At the MS2 level, N substituting for O in zirconium dioxide (ZrO2) [P-3m1] (doped with 16.7% nitrogen) shows a net spin magnetization integrated over the cell of 1 μ_B and a largest atomic spin magnetic moment of 0.534 μ_B.

At the revPBE+D3(BJ) level, Te substituting for I in potassium iodide (KI) [Pm-3m] (substituted fraction x = 1/16) shows a net spin magnetization integrated over the cell of 1 μ_B and a largest atomic spin magnetic moment of 0.691 μ_B.

According to PBE+D3(BJ), a neutral Al monovacancy in zinc blende aluminum arsenide (supercell size: 32 atoms) (remark: doubtful: the moment doesn't fit the electron count, so bands are partly filled on this k-mesh) has a net spin magnetization integrated over the cell of 1.811 μ_B and a largest atomic spin magnetic moment of 0.157 μ_B.

At the PBE level, Sn substituting for Nb in Li2TaNbO6 (lithium tantalum niobium oxide) [R3] (substituted fraction x = 1/4) shows a net spin magnetization integrated over the cell of 0.999 μ_B and a largest atomic spin magnetic moment of 0.090 μ_B.

At the PBE level, a neutral P monovacancy in aluminum phosphide (AlP) [Imm2] (biaxially strained by -1% in the (110) plane, cell of 32 atoms) shows a net spin magnetization integrated over the cell of 0.998 μ_B and a largest atomic spin magnetic moment of 0.321 μ_B.

At the PBEsol level, N substituting for O (next to 1 Sb) in BiCs2SbO4 [C2] (doped with 25% nitrogen) shows a net spin magnetization integrated over the cell of 0.956 μ_B and a largest atomic spin magnetic moment of 0.256 μ_B.

At the PBE+D3 level, a neutral Ga monovacancy in GaAl3O6 (gallium aluminum oxide) [R3] (supercell size: 40 atoms) shows a net spin magnetization integrated over the cell of 3 μ_B and a largest atomic spin magnetic moment of 0.297 μ_B.

According to PBE+D4, Sb substituting for Se in β-gallium selenide (substituted fraction x = 1/16) (remark: doubtful) has a net spin magnetization integrated over the cell of 0.135 μ_B and a largest atomic spin magnetic moment of 0.046 μ_B.

According to r2SCAN, Sr substituting for K (site 1 of 4) in BiK6SbS8 [Cm] (doped with 16.7% strontium) has a net spin magnetization integrated over the cell of 1 μ_B and a largest atomic spin magnetic moment of 0.149 μ_B.

According to LDA, Cd substituting for B in BTaO4 [I4_1/amd] (substituted fraction x = 1/6) has a net spin magnetization integrated over the cell of 0.935 μ_B and a largest atomic spin magnetic moment of 0.144 μ_B.

At the r2SCAN level, a neutral In monovacancy in monoclinic indium niobate (supercell size: 24 atoms) shows a net spin magnetization integrated over the cell of 3 μ_B.

At the LDA (VWN) level, a neutral Zn vacancy in MgZnO2 [R-3m] (under -1.6% of biaxial strain in the (0001) plane ({111} on the underlying cubic axes), 28-atom cell) (remark: doubtful: the moment doesn't fit the electron count, so bands are partly filled on this k-mesh) shows a net spin magnetization integrated over the cell of 1.323 μ_B and a largest atomic spin magnetic moment of 0.094 μ_B.

At the PBEsol level, a neutral In antisite on the As site in In2PAs [P-4m2] (supercell size: 32 atoms) (remark: doubtful: the moment doesn't fit the electron count, so bands are partly filled on this k-mesh) shows a net spin magnetization integrated over the cell of 0.981 μ_B and a largest atomic spin magnetic moment of 0.240 μ_B.

According to PBEsol, a neutral Zn monovacancy in IGZO (InGaZnO4) [R3m] (supercell size: 28 atoms) has a net spin magnetization integrated over the cell of 2 μ_B and a largest atomic spin magnetic moment of 0.406 μ_B.

At the TPSS level, a neutral Li monovacancy in lithium hexafluorozirconate (Li2ZrF6) [P-31m] (supercell size: 27 atoms) shows a net spin magnetization integrated over the cell of 1 μ_B and a largest atomic spin magnetic moment of 0.083 μ_B.

At the PBE+D3(BJ) level, a neutral Na vacancy in NaTlO2 [R-3m] (28-atom cell) shows a net spin magnetization integrated over the cell of 1 μ_B and a largest atomic spin magnetic moment of 0.104 μ_B.